At the r2SCANh level, orthorhombic Ce3 O16 Zr5 (space group No. 21) shows a calculated Eg (direct) of 3.15 eV, a theoretical density of 6.49 g/cm^3 and a decomposition energy ΔEd (compound minus competing phases) of 45 meV atom⁻¹.